When a (221)-oriented Mo$_2$SrBaO$_6$ surface (Fm-3m) is calculated with DFT-r2SCAN, the work function φ is 3.47 eV.

We ran DFT-r2SCAN on a (010)-oriented GaNi$_3$Sc$_3$ surface (Cmcm) (non-spin-polarized) and found that its work function φ is 2.70 eV.

When a (130)-oriented InTi$_3$O surface (Cmcm) is calculated with DFT-r2SCAN, the work function φ is 3.85 eV.

When the (001) surface of Ni5Ge (Cmme) is calculated with DFT-r2SCAN, the work function φ is 4.43 eV.

We ran DFT-r2SCAN on a (0001)-oriented Bi$_3$CuZr$_5$ surface (P6$_3$/mcm) and found that its work function φ is 3.33 eV.

When a (111)-oriented Co$_3$Fe$_2$Mn surface (P4/mmm) is calculated with DFT-r2SCAN, the work function φ is 4.37 eV.

When a (021)-oriented VSnO$_4$ surface (Cmmm) is calculated with DFT-r2SCAN, the work function φ is 4.81 eV.

We ran DFT-r2SCAN on a (10-10)-oriented Ga$_2$NiHf$_6$ surface (P-62m) (non-spin-polarized) and found that its work function φ is 4.09 eV.

When a (103)-oriented Ni$_2$ScSi$_2$ surface (I4/mmm) (non-spin-polarized) is calculated with DFT-r2SCAN, the work function φ is 4.43 eV.

When a (110)-oriented HgPt$_4$Ac surface (F-43m) is calculated with DFT-r2SCAN, the work function φ is 4.16 eV.

When a (110)-oriented In$_9$Cu$_4$Nd$_{11}$ surface (Cmmm) is calculated with DFT-r2SCAN, the work function φ is 3.09 eV.

When a (310)-oriented SnCu$_2$Se$_2$S surface (Cmc2$_1$) is calculated with DFT-r2SCAN, the work function φ is 5.18 eV.